First-principles data

HSE predicts that TaSiGe (#151) has a mean atomic volume of 15.2 Å3/atom.

r²SCAN gives intermetallic CaAuHg3 (#107) (remark: without LO-TO splitting) a highest Γ-point phonon frequency of 136 cm^-1.

GGA-PBEsol gives intermetallic MnNi3Co (#107) a unit-cell parameter a of 2.910 Å, a c lattice constant of 12.95 Å, a mass density of 8.785 g cm⁻³ and a mean nearest-neighbour (NN) spacing of 2.412 Å.

GGA-PBEsol gives Ti3NP (#140) an electronic DOS in a window of about ±0.2 eV centered on the Fermi energy of 0.692 states/eV per atom.